Simulation summary

* AlAu2Ca (space group No. 166), (11-20) face, film 4.5 angstroms in thickness: rev-vdW-DF2 vacuum work function 3.40 eV
* FeIr2Ti3 (space group No. 123), (101) face, film 5.6 angstroms in thickness: BLYP vacuum work function 2.85 eV
* ordered TaMoS3.5Te0.5 (space group No. 156), neutral Ta-on-Mo antisite (site 2 of 2), 36 atoms per supercell, pure elements as reference: HSE06+D3(BJ) (remark: doubtful: it includes the strain energy of another functional's geometry) ΔEf -0.84 eV
* IrMgPtSc (space group No. 99): TM electronic DOS in a window of about ±0.4 eV centered on the Fermi energy 0.258 states/eV per atom
* CaSc4Zn5 (space group No. 123): DFT-r2SCAN E_f -0.38 eV atom⁻¹
* Pt5W (space group No. 155), neutral Pt-on-W antisite, supercell size: 24 atoms: SG4 electronic DOS in a window of about ±0.4 eV centered on the Fermi energy 0.974 states/eV per atom
* ordered Ga0.4Al0.6P (space group No. 119), P-site Ge (site 1 of 3), 1 out of 25: DFT-HSE06 calculated maximum gap around the Fermi energy 1.740 eV, calculated energy gap between occupied and unoccupied states 0.099 eV, max. atomic spin moment ms 0.189 Bohr magnetons
* BrK5O2Pd (space group No. 123), neutral K self-interstitial, supercell size: 36 atoms: BEEF-vdW total magnetization of the cell 1.001 Bohr magnetons, max. atomic spin moment ms 0.020 Bohr magnetons
* Pd5ScZn4 (space group No. 123), (110) face, film 9.0 angstroms in thickness: DFT-HSE06 vacuum work function 4.32 eV
* HfPdCu (space group P4/mmm), (110) surface, 4.7 Å film: r2SCAN+SOC electronic DOS in a window of about ±0.2 eV centered on the Fermi energy 0.668 states/eV per atom
* Pt4Pd4Bi (space group I4/mmm), (100) surface, 4.2 Å film: HISS vacuum work function 4.94 eV
* Au4MgScZn2 (space group No. 166), neutral Au-on-Zn antisite, supercell size: 32 atoms: OFR2 electronic DOS in a window of about ±0.4 eV centered on the Fermi energy 0.336 states/eV per atom